Simulation summary

Within r2SCAN+rVV10, pentanenitrile adsorbed on bare tungsten(110) (lateral cell area: 1.13 nm²) is found to have an adsorption energy of the intact molecule, negative when bound of -4.14 eV.

Tricarbonyl(cycloheptatriene)molybdenum adsorbed on amorphous Al2O3 with 7.2 OH per nm² (1.11 nm² cell) was studied in rev-vdW-DF2//r2SCAN+rVV10 (remark: not checked against measurements; one patch of a glass that a learned potential made; the slab has a lower form), where its adsorption energy of the intact molecule, negative when bound equals -1.00 eV.

(cyclopentadienyl)tris(dimethylamido)hafnium adsorbed on a full inhibitor layer of acetylacetone (enol) (bound by Hacac + NH2* → C5H7O2* + NH3; 3.4 per nm²) on amorphous Si3N4 with 4.3 NH2 and 4.3 NH per nm² (1.16 nm² cell) was studied in r2SCAN+rVV10 (remark: not checked against measurements; one patch of a glass that a learned potential made; the slab has a lower form), where its adsorption energy of the intact molecule, negative when bound equals -0.70 eV.

MoF6 adsorbed on a full inhibitor layer of ethanol (bound by EtOH + OH* → C2H5O* + H2O; 3.4 per nm²), less one molecule per cell, on amorphous SiO₂ with 4.1 OH/nm² (lateral cell area: 1.45 nm²) was studied in rev-vdW-DF2//r2SCAN+rVV10 (remark: not checked against measurements; one patch of a glass that a learned potential made; the slab has a lower form), where its adsorption energy of the intact molecule, negative when bound equals -0.27 eV.

MoCl5 adsorbed on a full inhibitor layer of butylphosphonic acid (bound by BuPO3H2 → PC4H10O3* + ½ H2; 5.9 per nm²), less one molecule per cell, on bare molybdenum(110) (lateral cell area: 1.54 nm²) was studied in optB88-vdW//r2SCAN+rVV10 (remark: not checked against measurements; the adsorbed precursor is ionized, so this holds only at about one per cell; the reference layer relaxed to a lower form), where its adsorption energy of the intact molecule, negative when bound equals -2.13 eV.

HfCl4 adsorbed on a full inhibitor layer of HCOOH (bound by HCOOH → CHO2* + ½ H2; 6.7 per nm²), less one molecule per cell, on bare copper(111) (lateral cell area: 1.48 nm²) was studied in rev-vdW-DF2//r2SCAN+rVV10 (remark: not checked against measurements), where its adsorption energy of the intact molecule, negative when bound equals -1.85 eV.

MoCl5 adsorbed on a full inhibitor layer of trimethoxy(propyl)silane (bound by Si(nPr)(OMe)3 → SiC6H15O3* + ½ H2; 1.9 per nm²) on bare ruthenium(0001) (lateral cell area: 1.57 nm²) was studied in optB88-vdW//r2SCAN+rVV10 (remark: not checked against measurements; its electronic state is in doubt; the inhibitors move aside, over an unknown barrier), where its adsorption energy of the intact molecule, negative when bound equals -3.71 eV.

Within rev-vdW-DF2//r2SCAN+rVV10, MoOCl4 adsorbed on a full inhibitor layer of ethanol (bound by EtOH → C2H5O* + ½ H2; 6.7 per nm²), less one molecule per cell, on bare TiN(100) (1.78 nm² cell) (remark: not checked against measurements) is found to have an adsorption energy of the intact molecule, negative when bound of -2.04 eV.

MoOCl4 adsorbed on chlorinated m-HfO₂(-111) (2.3 terminal Cl/nm², 6.9 bridging Cl/nm²) (lateral cell area: 1.31 nm²) was studied in HSE06-D3(BJ)//r2SCAN+rVV10 (remark: not checked against measurements; includes the strain of a crowded layer), where its adsorption energy of the intact molecule, negative when bound equals -0.84 eV.